First-principles data

When SrCoAl6 (space group P4/mmm) is calculated with r2SCAN meta-GGA, the volume per atom is 18.9 Å³ per atom.

When AlCu2Rh (space group I4/mmm) is calculated with WC, the volume per atom is 12.7 Å³ per atom.